{"formula": "Ag3ZnIn8", "sg": "Pm-3m", "case": "(111) surface, 7.5 Å film", "xc": "r2SCAN+D4", "work function φ [eV]": 4.05}
{"formula": "WIrCo2", "sg": "Cmcm", "case": "(110) surface, 9.1 Å film", "xc": "mBEEF", "work function φ [eV]": 5.02}
{"formula": "CrPtNi3", "sg": "C2/m", "case": "(010) surface, 3.6 Å film", "xc": "r2SCAN", "work function φ [eV]": 5.02}
{"formula": "SrAl", "sg": "P63/mmc", "case": "(10-10) surface, 7.7 Å film", "xc": "r2SCAN", "work function φ [eV]": 2.76}
{"formula": "(110)-oriented MnFe4Al3 surface", "sg": "P4/mmm", "case": "thickness t = 7.9 Å", "xc": "HSE06", "remark": "doubtful", "work function φ [eV]": 4.58}
{"formula": "(001)-oriented V5Se2S2 surface", "sg": "C2/m", "case": "thickness t = 12.9 Å", "xc": "PBEsol", "work function φ [eV]": 3.68}
{"formula": "(010)-oriented MnFe2Ga surface", "sg": "Immm", "case": "thickness t = 4.0 Å", "xc": "HISS", "work function φ [eV]": 4.30}
{"formula": "Pd8Te", "case": "slab cut parallel to the (110) plane, ~12 Å thick, outermost Pd replaced by Cu", "xc": "HISS", "remark": "doubtful: this k-mesh is coarse for a metal", "work function φ [eV]": 4.11}
{"formula": "(100)-oriented TiRh2Al surface", "sg": "I4/mmm", "case": "thickness t = 6.2 Å", "xc": "HISS", "work function φ [eV]": 4.44}
{"formula": "(010)-oriented TaCo surface", "sg": "Cmcm", "case": "thickness t = 8.3 Å", "xc": "SOGGA", "work function φ [eV]": 3.85}
{"formula": "Hf3Ti2S4Se6", "case": "vanadium substitutional on titanium (next to 1 S and 5 Se) in a sheet, 1 out of 4", "xc": "r2SCAN", "work function φ [eV]": 5.90}
{"formula": "Ta2NbAl2", "case": "(100) film, about 14 Å thick (on the ordered crystal's own axes), with Ga for the outermost Al", "xc": "PBEsol", "work function φ [eV]": 4.46}
{"formula": "LuB12", "sg": "Fm-3m", "case": "(001) surface, 7.4 Å film", "experiment": "LuB12 (phase not stated): work function 4.3 eV (compact sample, effective value at 1900 K, thermionic emission)", "xc": "rev-vdW-DF2", "work function φ [eV]": 5.44}
{"formula": "(11-20)-oriented Ni2CuAl2 surface", "sg": "R3m", "case": "thickness t = 6.7 Å", "xc": "r2SCAN", "work function φ [eV]": 4.44}
{"formula": "(110)-oriented Ca2PdAu surface", "sg": "Fm-3m", "case": "thickness t = 10.0 Å", "xc": "r2SCAN", "work function φ [eV]": 2.79}
{"formula": "HfNbCoSi2", "sg": "C2/m", "case": "(010) surface, 5.7 Å film", "xc": "HSE06", "work function φ [eV]": 4.30}
{"formula": "VPt3S2Se6", "sg": "Pm", "case": "nanosheet, 2 monolayers", "xc": "LDA", "work function φ [eV]": 5.22}
{"formula": "Ta4WSe10", "sg": "Cm", "case": "nanosheet, 1 monolayer", "xc": "MS-B86bl", "work function φ [eV]": 5.22}
{"formula": "Sr2Pd4As3", "sg": "I-4m2", "case": "(100) surface, 6.4 Å film", "xc": "r2SCAN+D3(BJ)-ATM", "work function φ [eV]": 3.85}
{"formula": "Co3GaAl2", "sg": "P4/mmm", "case": "(110) surface, 6.0 Å film", "xc": "PBEsol", "work function φ [eV]": 4.92}
{"formula": "(110)-oriented BaYIn2 surface", "sg": "P4/mmm", "case": "thickness t = 5.5 Å", "xc": "LDA", "work function φ [eV]": 3.17}
{"formula": "palladium diselenide", "case": "slab cut parallel to the (11-20) plane, ~8 Å thick, outermost Pd replaced by Pt", "xc": "HSE06", "work function φ [eV]": 5.13}
{"formula": "(001)-oriented anti-B-sesquioxide-type magnesium nitride surface", "sg": "C2/m", "case": "thickness t = 10.6 Å", "xc": "LDA", "work function φ [eV]": 3.80}
{"formula": "CmAs", "sg": "Fm-3m", "case": "(001) surface, 8.7 Å film", "xc": "HSE06", "work function φ [eV]": 3.77}